a mean-field microkinetic model on r2SCAN+rVV10//rev-vdW-DF2 (worse than guessing on published processes) run on thermal ALD of Ru on Ru(0001) using Ru(acac)2(CO)₂ and Si₂H₆, doses: 10 Pa for 2 s then 100 Pa for 10 s, with 5 s purges, acac: acetylacetonate (remark: this model missed its lab check; the model has no sink for the precursor's carbon, so any that stays limits growth; no growth of Ru, with solid Ru2Si3 favoured; that may be false, as this functional puts deposition too far uphill) finished: net GPC (Ru, 100 °C) = 0.00 atoms/nm²